| Formula | Space group | Case | Method | Computed band gap [eV] |
|---|---|---|---|---|
| BeHg2PbS4 | P-42m, #111 | - | sX-LDA | 0.52 |
| Sc3BiTe2 | I4/mmm, #139 | (110)-oriented surface, film thickness 8.8 Å | HSEsol | 0.00 |
| CaPbO3 (calcium metaplumbate) | Pnma, #62 | (001)-oriented surface, film thickness 5.7 Å | HSE06 hybrid DFT | 2.26 |
| Ir3ZnGa2 | P4/mmm, #123 | (110)-oriented surface, film thickness 6.4 Å | r2SCAN meta-GGA | 0.00 |